DFT results

* O vacancy with extra Cl near the Si3N4/SiO2 interface, distance from interface 1 into the amorphous Si3N4: 0.2 Å: HSE06 (remark: one site in one model; a metastable level; the defect moves or rebonds away from this site; this method missed its lab check) trap energy E_T − E_V for the 0/-1 transition, with respect to the a-Si3N4 valence band 1.52 eV